Computed values

At the transition-state theory on ωB97M-V//r2SCAN+rVV10 level, the reaction O-H* + Hf(NMe2)4 → O-Hf(NMe2)3* + HNMe2 (Hf(NMe2)4 = tetrakis(dimethylamido)hafnium) at a full inhibitor layer of tris(dimethylamino)(methyl)silane (bound by SiMe(NMe2)3 + H* → SiC5H15N2* + C2H7N; 1.4 per nm²) on amorphous SiO2 with 4.1×10¹⁴ OH/cm² (surface cell area 1.45 nm², p = 10 Pa) (remark: not checked against measurements; one patch of a glass that a learned potential made; the slab has a lower form; with estimated vibrations) shows a log10 of the site-normalised net rate (s⁻¹) at 150 °C, parallel reactions not considered of -0.5, a log10 of the site-normalised net rate (s⁻¹) at 250 °C, parallel reactions not considered of -1.5 and a log10 of the site-normalised net rate (s⁻¹) at 350 °C, parallel reactions not considered of -2.1.